DFT results

intermetallic ScMn$_2$Ga$_4$ [I4/mmm, No. 139] | MACE-MPA-0 (machine-learned potential) | V/N: 15.4 Å3/atom
TiSHCl [R3m, No. 160] | PET-OMAD-S (machine-learned potential) (remark: doubtful: it includes the strain energy of another functional's geometry) | heat of formation: -1.18 eV/atom
intermetallic La$_3$Cu$_4$In$_4$ [I$\bar{4}$3m, No. 217] | OFR2 | electronic density of states near the Fermi level (within about 0.4 eV): 0.511 states/eV per atom
cesium rubidium rhodium oxide CsRb$_2$RhO$_4$ [I$\bar{4}$m2, No. 119] | vdW-DF2 | total magnetic moment per atom: 0.25 μ_B/atom
lanthanum yttrium lutetium oxide LaY$_4$LuO$_9$ [Cm, No. 8] | DFT-r2SCAN (remark: doubtful) | directionally averaged hole effective mass (harmonic mean): 3.579 mₑ
PdNiIn2Bi [P3m1] | DFT-HSE06 (remark: doubtful: it includes the strain energy of another functional's geometry) | heat of formation: -0.27 eV/atom
titanium iron sulfide Ti$_3$FeS$_6$ [R$\bar{3}$, No. 148] | PBEsol+DMFT | calculated VBM–CBM gap: 0.00 eV
intermetallic ScCu$_5$ [F$\bar{4}$3m, No. 216] | r2SCAN+SOC | electronic density of states near the Fermi level (within about 0.2 eV): 0.592 states/eV per atom
tungsten silicide WSi [P2$_1$3, No. 198], constrained to the CrSi lattice | DFT-r2SCAN | calculated VBM–CBM gap: 0.00 eV
calcium tin oxide Ca$_3$Sn$_2$O$_7$ [I4/mmm, No. 139] | r2SCAN+rVV10 | directionally averaged hole effective mass (harmonic mean): 1.213 mₑ
Zr2CrAg [P4/mmm] | RPA@r2SCAN | heat of formation: 0.06 eV/atom
In$_4$BNP$_4$ [R3m, No. 160] | MACE-MPA-0 (machine-learned potential) | incompressibility: 77 GPa